[r2SCAN] Cs2GeI4 (I4/mmm): formation enthalpy = -1.31 eV atom⁻¹
[PBEsol+D3(BJ)] AlGa2N3 (C2221) (remark: doubtful: it includes the strain energy of another functional's geometry): formation enthalpy = -0.88 eV atom⁻¹